First-principles data

compound & space group & functional & maximum dynamically screened moment of a d shell in the paramagnetic state [μ_B] & largest instantaneous d-shell magnetic moment [μ_B] \\
\hline
FeNiPt2 & P-1, no. 2 & PBEsol+DMFT & 2.708 & 2.903 \\